{"formula": "dissociation of adsorbed SiBr into adsorbed Br and Si on Mo(321)", "xc": "r²SCAN+rVV10//rev-vdW-DF2", "remark": "the same calculation in rev-vdW-DF2 missed its lab check; the saddle is mainly another motion than the bond's breaking", "activation energy (Ea) relative to the adsorbed reactant state [eV]": 0.21}
{"formula": "the reaction CH3CH* → CH2CH* + H* on Ru(10-15)", "xc": "RPBE//rev-vdW-DF2", "activation energy (Ea) relative to the adsorbed reactant state [eV]": 0.35}